Calculated properties

- Cs2SiSe4 in #12: r2SCAN+rVV10 G-modulus 8.3 GPa, Young's modulus 21.3 GPa, Poisson's ratio (μ) 0.29, mass density 4.14 g/cc, B 16.5 GPa, elastic anisotropy (universal index) 1.0
- Ag3NbTe2S2 in #35: r2SCAN+rVV10 G-modulus 12.0 GPa, Young's modulus 31.4 GPa, Poisson's ratio (μ) 0.30, mass density 5.26 g/cc, B 26.3 GPa, elastic anisotropy (universal index) 1.4